{"formula": "Mn5Ni", "sg": "P-62m", "xc": "LDA", "D(E) averaged from about 0.2 eV below to about 0.2 eV above EF [states/eV per atom]": 1.280}
{"formula": "BaYBS4", "sg": "C2/m", "case": "on the lattice of BaBiBS4", "xc": "r²SCAN", "mh* (harmonic average over directions) [m₀]": 0.952}